DFT results

crystal & space group & theory & ΘD (elastic) [K] \\
\hline
orthorhombic Cu5Au6 & Immm & PBEsol & 219.7 \\
orthorhombic Pd2PtLi & Cmmm & PBEsol & 318.9 \\
tetragonal RhIrHf2As2 & P-4m2 & r2SCAN & 292.2 \\
monoclinic Ge2SbTe4 & C2/m & PBEsol & 169.2 \\